Co (0001)–AlN (11−20) interface
functional: r²SCAN+rVV10
remark: this method failed its lab check
work of separation: 2.18 J/m²
work of adhesion (at most twice the metal's surface energy): 2.18 J/m²
contact angle: 98 degrees

Ag₃PSe₄ (010)/hexagonal CdS (10-10) heterojunction
functional: r²SCAN+rVV10 with HSE06 band edges
valence offset (film less substrate): 0.53 eV
conduction offset (film less substrate): -0.33 eV